Simulation summary

Within r2SCAN, interstitial Ru (Ruᵢ) diffusion in hexagonal TaSi₂ (P6₂22, no. 180) (remark: not checked against measurements) is found to have a migration energy along [100] of 2.10 eV, an Em (3D) of 2.13 eV and a solution energy at the highest saddle point, relative to bulk Ru of 4.86 eV.